* In6SbAs2P3 [P31m], (10-10) surface, 19.5 Å film: revPBE+D3(BJ) computed band gap 0.60 eV